Simulation summary

Compound	Case	Functional	Remark	Result
single hydrogen atom at an oxygen vacancy site in amorphous In-Hf-Zn oxide, cation ratio In:Hf:Zn = 3:1:2	mean over sites	HSE06 (relaxed in HSE06)	a learned potential made the glass; not checked against measurements	lowest single-hop barrier (charge +1, from H on metal to a hydroxyl) 1.39 eV
interstitial Cl in amorphous In-Ga oxide (In:Ga = 1:5)	mean over sites	DD-PBE0	a learned potential made the glass; not checked against measurements; a lower hop is often missed; one hop doesn't show how mobile it is	lowest single-hop barrier (charge -1, Cl moves to another place) 1.29 eV
interstitial O in amorphous In-Ga-Zn oxide (In:Ga:Zn = 1:2:1)	mean over sites	HISS	a learned potential made the glass; not checked against measurements; it may sooner change its charge at some sites; a lower hop is often missed	lowest single-hop barrier (charge -2, the spare oxide ion moves on) 1.01 eV
interstitial O in amorphous InGaZnO4	mean over sites	DD-PBE0	a learned potential made the glass; not checked against measurements; it may sooner change its charge at some sites; a lower hop is often missed	lowest single-hop barrier (charge -2, the spare oxide ion moves on) 0.96 eV
Cl interstitial in amorphous Ga-Zn-O (Ga:Zn = 5:1)	mean over sites	hybrid DFT (HSE06)	a learned potential made the glass; not checked against measurements; a lower hop is often missed; one hop doesn't show how mobile it is	lowest single-hop barrier (charge -1, Cl moves to another place) 1.25 eV
H interstitial in amorphous In-Y-O (In:Y = 5:1)	mean over sites	DFT (r2SCAN)	a learned potential made the glass; not checked against measurements; in r2SCAN it would probably ionise first at some sites	lowest single-hop barrier (charge -1, H moves among the metals) 0.81 eV
Cl on O's site in amorphous In-Ga-Zn oxide (In:Ga:Zn = 5:1:3)	mean over sites	HISS	a learned potential made the glass; not checked against measurements; a lower hop is often missed; one hop doesn't show how mobile it is	lowest single-hop barrier (charge +1, Cl moves to another place) 1.26 eV
(N2)_i in a-GaZnO (Ga:Zn = 2:1)	mean over sites beside voids	DFT (r2SCAN)	a learned potential made the glass; not checked against measurements; a lower hop is often missed; one hop doesn't show how mobile it is	lowest single-hop barrier (charge 0, N2 moves to another place) 1.34 eV
Cl_O defect in a-In-Ga-Zn-O with a cation ratio of In:Ga:Zn = 1:1:4	mean over sites	hybrid DFT (HSE06)	a learned potential made the glass; not checked against measurements; a lower hop is often missed; one hop doesn't show how mobile it is	lowest single-hop barrier (charge +1, Cl moves to another place) 1.32 eV
F_O defect in amorphous Ga2O3	mean over sites	DFT (r2SCAN)	a learned potential made the glass; not checked against measurements; a lower hop is often missed; one hop doesn't show how mobile it is	lowest single-hop barrier (charge +1, F moves to another place) 1.37 eV
O_i defect in amorphous In-Ga-Zn oxide, cation ratio In:Ga:Zn = 1:3:2	mean over sites	HSE06 (relaxed in HSE06)	a learned potential made the glass; not checked against measurements; it may sooner change its charge at most sites; a lower hop is often missed	lowest single-hop barrier (charge 0, the O-O bond passes to another pair of O) 1.44 eV
O_i defect in amorphous In-Ga-Zn oxide, cation ratio In:Ga:Zn = 3:2:1	mean over sites	hybrid DFT (HSE06)	a learned potential made the glass; not checked against measurements; it may sooner change its charge at most sites; a lower hop is often missed	lowest single-hop barrier (charge 0, the O-O bond passes to another pair of O) 1.45 eV
H_O (one H in an O vacancy) in amorphous In2O3, modelled in 150-atom cells	mean over sites	hybrid DFT (HSE06)	a learned potential made the glass; not checked against measurements; in r2SCAN it would probably ionise first at most sites	lowest single-hop barrier (charge +1, H moves among the metals) 1.36 eV
interstitial O in amorphous In-Ga-Zn oxide (In:Ga:Zn = 3:1:1)	mean over sites	hybrid DFT (HSE06)	a learned potential made the glass; not checked against measurements; it may sooner change its charge at most sites; a lower hop is often missed	lowest single-hop barrier (charge -2, the spare oxide ion moves on) 0.90 eV; lowest single-hop barrier (charge 0, the O-O bond passes to another pair of O) 1.42 eV